MgAg2Zn in P4/mmm, no. 123 was studied in HSE06 hybrid DFT, where its DOS within ~0.2 eV of EF equals 0.221 states/eV per atom.
Within rev-vdW-DF2, ZrRh2Zn in Fm-3m (on the lattice of TiRh2Zn) is found to have a DOS within ~0.2 eV of EF of 0.203 states/eV per atom and a mean Fermi speed of 5.216 10⁵ m/s.
LuNi4Ge in F-43m (on the lattice of LuNi4Sn) was studied in r2SCAN+rVV10, where its DOS within ~0.2 eV of EF equals 0.832 states/eV per atom.
Within GGA-PBEsol, Sc2TiCu3 in Cmmm is found to have a DOS within ~0.2 eV of EF of 1.077 states/eV per atom, a spin polarisation of the electronic states near the Fermi level of 23.95 %, a Voigt–Reuss–Hill shear modulus of 32.82 GPa, a Hill-averaged Young's modulus of 89.51 GPa, a maximum site-projected spin moment of 0.429 μ_B and a ν (Hill average) of 0.364.
TiRhAl4 in Cmmm, no. 65 was studied in r2SCAN+SOC, where its DOS within ~0.2 eV of EF equals 0.639 states/eV per atom.
Within LDA (VWN), NbRh5 in Cmmm (-1.2% biaxial strain in the (001) plane) is found to have a DOS within ~0.2 eV of EF of 0.819 states/eV per atom.
Within MS0, Nb4C3N in P4/mmm, no. 123 is found to have a DOS within ~0.2 eV of EF of 0.377 states/eV per atom.
Within DFT-LDA, Ca2PtAu in Fm-3m, no. 225 is found to have a DOS within ~0.2 eV of EF of 0.454 states/eV per atom and a mean Fermi speed of 7.179 10⁵ m/s.
Within BLYP, Zr2InSn in P4/mmm, no. 123 is found to have a DOS within ~0.2 eV of EF of 0.599 states/eV per atom and a mean Fermi speed of 4.899 10⁵ m/s.
Within r2SCAN meta-GGA, LaZnAl2Si in I4mm, no. 107 is found to have a DOS within ~0.2 eV of EF of 0.474 states/eV per atom, a polarization-averaged intraband plasma energy of 4.960 eV, an intraband plasma frequency ωp (E ∥ ab) of 4.676 eV, an intraband plasma energy for polarisation parallel to the c axis of 5.483 eV, a (ρλ)_avg over directions of 12.99 10⁻¹⁶ Ω m² and a bulk resistivity × MFP, basal plane of 15.44 10⁻¹⁶ Ω m².
Within r2SCAN meta-GGA, Sn5Pb3Si2 in Cm, no. 8 (on the lattice of Sn5Ge3Si2) is found to have a DOS within ~0.2 eV of EF of 0.050 states/eV per atom.
WAu5 in Cmmm, no. 65 was studied in OFR2, where its DOS within ~0.2 eV of EF equals 0.772 states/eV per atom.
BaPt2Zn3 in P6/mmm, no. 191 was studied in r2SCAN+D3(BJ), where its DOS within ~0.2 eV of EF equals 0.355 states/eV per atom.
Within OFR2, TiTa2Nb3 in P4/mmm, no. 123 (+3% uniaxial strain along [110]) is found to have a DOS within ~0.2 eV of EF of 1.645 states/eV per atom, a strain energy of 4.527 meV atom⁻¹ and a stress along the uniaxial loading direction (positive for tension) of 2.791 GPa.
TiAl3 in Pm-3m (on the lattice of TiRu3) was studied in HISS+SOC, where its DOS within ~0.2 eV of EF equals 0.406 states/eV per atom and its mean Fermi speed equals 6.368 10⁵ m/s.
L12 Pt3In in Pm-3m, no. 221 was studied in HISS, where its DOS within ~0.2 eV of EF equals 0.545 states/eV per atom and its mean Fermi speed equals 5.233 10⁵ m/s.
WMoSi2 in P-6m2, no. 187 was studied in HSE06 hybrid DFT, where its DOS within ~0.2 eV of EF equals 0.286 states/eV per atom and its mean Fermi speed equals 5.224 10⁵ m/s.
Within r2SCAN+SOC, HfZrNbN2 in R3m, no. 160 is found to have a DOS within ~0.2 eV of EF of 0.353 states/eV per atom.
Within HISS, Ba3LaO4 in C2/m, no. 12 is found to have a DOS within ~0.2 eV of EF of 0.210 states/eV per atom, a Voigt–Reuss–Hill shear modulus of 46.02 GPa, a Hill-averaged Young's modulus of 117.7 GPa, a ν (Hill average) of 0.279, a longitudinal wave velocity of the polycrystalline aggregate of 4.808 km/s and a speed of sound (shear waves, polycrystal) of 2.663 km/s.
Within HISS, Ta3Mo2 in R-3m, no. 166 is found to have a DOS within ~0.2 eV of EF of 0.599 states/eV per atom.
Within GGA-PBEsol, CrMn2Ni in Fm-3m, no. 225 (+1.2% biaxial strain in the (001) plane) (remark: doubtful) is found to have a DOS within ~0.2 eV of EF of 1.109 states/eV per atom, a mean Fermi speed of 2.012 10⁵ m/s, a spin polarisation of the electronic states near the Fermi level of -55.07 %, a maximum site-projected spin moment of 2.429 μ_B, a strain energy of 1.191 meV atom⁻¹ and an average in-plane stress (tensile positive) of 1.597 GPa.
SrLaAg2Sn2 in P-3m1, no. 164 was studied in DFT-LDA, where its DOS within ~0.2 eV of EF equals 0.570 states/eV per atom.
Within LAK, BaAuCuGe2 in I-4m2, no. 119 is found to have a DOS within ~0.2 eV of EF of 0.368 states/eV per atom.
TiNiAl2 in Cmcm was studied in r2SCAN+rVV10 (remark: doubtful: the average over energy may be far from the value at the Fermi level itself, and can even change the other way), where its DOS within ~0.2 eV of EF equals 0.514 states/eV per atom.
Within HSE12, Li2CdIn in F-43m (on the lattice of Li2IrIn) is found to have a DOS within ~0.2 eV of EF of 0.179 states/eV per atom and a mean Fermi speed of 14.42 10⁵ m/s.
Within optB86b-vdW, Ta2Pt in I4/mcm, no. 140 is found to have a DOS within ~0.2 eV of EF of 0.746 states/eV per atom.
Within PBEsol+SOC, HfMoSe4 in C2/m, no. 12 is found to have a DOS within ~0.2 eV of EF of 0.728 states/eV per atom, a maximum site-projected spin moment of 0.505 μ_B and a max. abs. orbital moment on a single atom of 0.024 μ_B.
Ta2V2CN in P3m1 (on the lattice of Ta2Nb2CN) was studied in GGA-PBEsol, where its DOS within ~0.2 eV of EF equals 0.548 states/eV per atom, its polarization-averaged intraband plasma energy equals 3.593 eV, its intraband plasma frequency ωp (E ∥ ab) equals 3.566 eV, its intraband plasma energy for polarisation parallel to the c axis equals 3.647 eV, its (ρλ)_avg over directions equals 14.07 10⁻¹⁶ Ω m² and its bulk resistivity × MFP, basal plane equals 13.47 10⁻¹⁶ Ω m².
Sr2CdSi in Amm2, no. 38 was studied in HSE06 hybrid DFT, where its DOS within ~0.2 eV of EF equals 0.457 states/eV per atom, its mean Fermi speed equals 3.233 10⁵ m/s, its Voigt–Reuss–Hill shear modulus equals 21.19 GPa, its Hill-averaged Young's modulus equals 52.19 GPa, its ν (Hill average) equals 0.232 and its longitudinal wave velocity of the polycrystalline aggregate equals 3.862 km/s.
TiPt5P in P4/mmm, no. 123 was studied in vdW-DF-C09, where its DOS within ~0.2 eV of EF equals 0.600 states/eV per atom.
YNbGa in P4/nmm was studied in rev-vdW-DF2, where its DOS within ~0.2 eV of EF equals 0.787 states/eV per atom.
ZrMoSe3Te in P3m1, no. 156 was studied in rVV10, where its DOS within ~0.2 eV of EF equals 0.381 states/eV per atom, its Voigt–Reuss–Hill shear modulus equals 17.59 GPa, its Hill-averaged Young's modulus equals 46.30 GPa, its C11 equals 111.4 GPa, its C12 equals 47.35 GPa and its C13 equals 13.48 GPa.